First-principles data

DFT-PBEsol predicts that Ba3 Ge3 Pb2 Sb1 Sr3 (space group #5) has an average volume per atom of 33.4 A^3/atom.

WC predicts that rhombohedral potassium metaniobate (space group #160) has a calculated minimum direct band gap of 2.727 eV.

DD-RSH-CAM predicts that TeOCl4 (space group I4/m) (on the lattice of WOCl4) has a calculated minimum direct band gap of 2.973 eV.

PBEsol+SOC gives Fe2 Mn1 Ni2 Pt1 (space group #12) a total magnetic moment per atom of 1.64 μ_B/atom.

OFR2 predicts that Ga7 P5 Sb2 (space group #160) (+1.5% biaxial strain in the (10-10) plane) has an average volume per atom of 22.6 A^3/atom.

DFT-PBEsol predicts that Ag2 Cd1 Ge1 Se1 Te3 (space group #8) (Cm order with 50% unlike pairs) has an average volume per atom of 29.7 A^3/atom.

r2SCAN+D3(BJ) gives Te8 Ti1 Zr3 (space group #166) (at 1 GPa) a lattice parameter a of 7.802 Å, a c lattice constant of 20.42 Å, a crystal density of 6.213 g cm⁻³, a mean distance to the closest neighbouring atom of 2.833 Å and an average distance from the Te site to its 3 nearest neighbors of 2.861 Å.

DFT-PBEsol predicts that C6 Hf1 Nb3 Si2 (space group #156) has a mean density of states in a window of roughly ±0.4 eV centred on EF of 0.399 states/eV per atom.

hybrid DFT (HSE06) predicts that Hg1 Sb4 Sn2 Zn1 (space group #42) (remark: doubtful: it includes the strain energy of another functional's geometry) has an energy relative to the I-4 ordering of 7.809 meV/atom.

HISS predicts that Nb2 Ti3 V4 (space group #164) (+2% biaxial strain in the (0001) plane, other dimensions held) has a mean density of states in a window of roughly ±0.2 eV centred on EF of 0.524 states/eV per atom, an energy difference ΔE with respect to the unstrained lattice of 14.81 meV/atom and a half-trace of the in-plane stress tensor (compression negative) of 7.250 GPa.

OFR2 predicts that NpP (space group Fm-3m) has a total magnetic moment per atom of 1.85 μ_B/atom.

DFT (LDA) predicts that Cl2 H1 Y1 (space group #194) (+0.5% uniaxial strain along [1-100]) has a hole conductivity effective mass (directional harmonic mean) of 1.644 m_e.

G0W0+BSE gives Ge1 O4 Si1 (space group #82) an EB of the lowest-lying direct exciton of 1.500 eV, a reflectance R at λ = 589 nm of 4.634 %, a n at 589 nm of 1.549, a n at 193 nm of 1.773 and an imaginary refractive index (193 nm) of 0.000.

DFT (LDA) gives Al1 C1 Co1 Fe2 (space group #123) (at 6 GPa) a mean density of states in a window of roughly ±0.2 eV centred on EF of 0.930 states/eV per atom, a spin polarization P close to the Fermi level of -6.64 % and a maximum spin magnetic moment on a single atom of 0.133 Bohr magnetons.

hybrid DFT (HSE06) gives Nb3 Ru4 Zn1 (space group #166) a mean density of states in a window of roughly ±0.2 eV centred on EF of 0.260 states/eV per atom.

r2SCAN+D3(BJ)-ATM predicts that Cu1 In5 (space group #123) has an average volume per atom of 22.7 A^3/atom.

PBEsol+DMFT predicts that Hf1 Mo2 Si4 Zr3 (space group #38) (+1% biaxial strain in the (001) plane) has a largest lasting magnetic moment of any d shell in the paramagnetic regime of 0.088 Bohr magnetons, a maximum instantaneous local moment of a d shell of 1.744 Bohr magnetons and a QP mass enhancement of 1.061.

MACE-MPA-0 (machine-learned potential) predicts that Cu2STe (space group I-42d) has an average volume per atom of 21.4 A^3/atom.

DFT (LDA) predicts that Cd1 Cl2 Mg1 (space group #12) has a hole conductivity effective mass (directional harmonic mean) of 0.359 m_e.

MACE-MPA-0 (machine-learned potential) predicts that Ag2 Ni5 Sb1 (space group #139) has a lowest Γ-point phonon frequency excluding acoustic modes (imaginary reported as negative) of 85.38 cm-1.

DFT (r2SCAN) predicts that Cd2 Mg1 Te7 Zn4 (space group #160) (+0.75% biaxial strain in the (0001) plane) has an average volume per atom of 31.5 A^3/atom.

DFT (r2SCAN) predicts that In1 O8 Ta2 Y1 (space group #3) (on the lattice of LaYTa2O8) has a median energy of optical transitions of 8.257 eV.

hybrid DFT (HSE06) gives Al5 Co4 Ta1 (space group #123) an elastic tensor component C33 of 315.1 GPa, an elastic tensor component C44 of 157.3 GPa, a VRH Poisson's ratio of 0.214, a speed of sound (longitudinal, polycrystalline) of 7.040 km s⁻¹, a transverse elastic wave velocity in the polycrystal of 4.246 km s⁻¹ and a Debye temperature ΘD from the average sound velocity of 607.7 K.

DFT-PBEsol gives In6AlAs6Bi (space group R3m) an average volume per atom of 28.7 A^3/atom.

DFT-PBEsol gives Mn1 O4 Ti1 V1 (space group #8) a mean density of states in a window of roughly ±0.2 eV centred on EF of 0.378 states/eV per atom, a spin polarization P close to the Fermi level of -58.54 % and a maximum spin magnetic moment on a single atom of 4.146 Bohr magnetons.

hybrid DFT (HSE06) predicts that Br6 In2 Rb1 Y1 (space group #146) (+1.6% biaxial strain in the (10-10) plane, other dimensions held) has a calculated band gap Eg of 4.19 eV.

PET-MAD-S 1.6+D3(BJ) (machine-learned potential) gives RaSnF6 (space group R-3) a shear modulus (VRH average) of 21.93 GPa, a VRH Young's modulus of 56.75 GPa, an elastic tensor component C11 of 87.57 GPa, an elastic tensor component C12 of 26.57 GPa, an elastic tensor component C13 of 18.81 GPa and an elastic tensor component C33 of 109.8 GPa.

DFT (r2SCAN) predicts that Ag1 Mn1 Na1 Te2 (space group #8) has a conduction-band effective mass of 1.14 m_e.

PET-MAD-S 1.6 (machine-learned potential) predicts that La2AsTe (space group Cmme) has a bulk modulus B0 of 57 GPa.

optB86b-vdW predicts that In3 La1 Mg4 (space group #123) has an average volume per atom of 26.0 A^3/atom.

HSE06+D3(BJ) gives C20H12Br2N4O4 (space group Cc) (remark: doubtful: it includes the strain energy of another functional's geometry) a formation energy per atom of -0.13 eV atom⁻¹.

DFT (r2SCAN) gives B2 Ca1 S6 Y1 (space group #148) an average volume per atom of 22.8 A^3/atom.